DFT results

optB88-vdW//r2SCAN+rVV10 predicts that butanethiol adsorbed on Ru (10-10), bare (0.92 nm² cell) (remark: not checked against measurements; its electronic state is in doubt; r2SCAN+rVV10's magnetism here may be an artefact) has a molecular adsorption energy (negative if bound) of -2.04 eV.

ωB97M-V//r2SCAN+rVV10 gives MoO2Cl2 adsorbed on a full inhibitor layer of benzotriazole (bound by benzotriazole + OH* → C6H4N3* + H2O; 2.1 per nm²) on a-SiO2 with a surface OH coverage of 4.1 per nm² (1.45 nm² cell) (remark: not checked against measurements; one patch of a glass that a learned potential made; the slab has a lower form) a molecular adsorption energy (negative if bound) of -1.04 eV.

rev-vdW-DF2//r2SCAN+rVV10 predicts that bis(cyclopentadienyl)dimethylhafnium adsorbed on a full inhibitor layer of ethanol (bound by EtOH → C2H5O* + ½ H2; 6.7 per nm²), less one molecule per cell, on W (110), bare (1.48 nm² cell) (remark: not checked against measurements; the reference layer relaxed to a lower form) has a molecular adsorption energy (negative if bound) of -0.56 eV.

optB88-vdW//r2SCAN+rVV10 gives tetrakis(tert-butoxo)hafnium adsorbed on a full inhibitor layer of acetic acid (bound by AcOH → C2H3O2* + ½ H2; 6.7 per nm²) on bare Cu(111) (1.48 nm² cell) (remark: not checked against measurements) a molecular adsorption energy (negative if bound) of -0.93 eV.

ωB97M-V//r2SCAN+rVV10 predicts that 1-hexene adsorbed on a-HfO2 with a surface OH coverage of 6.7 per nm² (1.19 nm² cell) (remark: not checked against measurements; one patch of a glass that a learned potential made) has a molecular adsorption energy (negative if bound) of -0.94 eV.

ωB97M-V//r2SCAN+rVV10 gives isopropoxodimethylaluminium adsorbed on non-crystalline Si3N4 with 4.3 surface NH2 and 4.3 surface NH per square nanometer (1.16 nm² cell) (remark: not checked against measurements; one patch of a glass that a learned potential made; the slab has a lower form) a molecular adsorption energy (negative if bound) of -2.00 eV.